First-principles data

1. PbCdF₄ [P4/mmm], 10 GPa: mBEEF calculated band gap 3.76 eV
2. Sc₆PtAl₂ [P6̄2m]: LAK calculated band gap 0.00 eV
3. PdCoAu6 [I4/mmm]: PBEsol+DMFT calculated band gap 0.00 eV
4. In3GaBP5 [R3m]: DFT-HSE06 calculated band gap 0.50 eV
5. MnP-type PdGe [Pnma], -2.4% biaxial strain in the (001) plane: WC calculated band gap 0.00 eV
6. ordered HfBr₂.₅Cl₀.₅ [Amm2]: HISS calculated band gap 1.06 eV
7. monoclinic tungsten trioxide [P2₁/c], shear strain of +3% between the [010] and [001] directions: r2SCAN+SOC calculated band gap 1.88 eV; vs measured: WO3 (P21/c): band gap 2.6 eV (n-type)
8. C₁₄H₁₄N₄O₆ [P1̄], uniaxial strain ε = -1.5% along [100]: HISS calculated band gap 4.16 eV
9. NbPd₂Al [P4/mmm]: rSCAN calculated band gap 0.00 eV
10. C₄H₁₀N₄O₂ [P2₁/c]: SCAN0 calculated band gap 6.81 eV
11. MgV₂O₅ [Cmcm], uniaxial strain ε = -2.4% along [001]: DFT-HSE06 calculated band gap 3.53 eV
12. InGa7Se7S [P3m1], at 4.5 GPa: r2SCAN+D3(BJ) calculated band gap 1.11 eV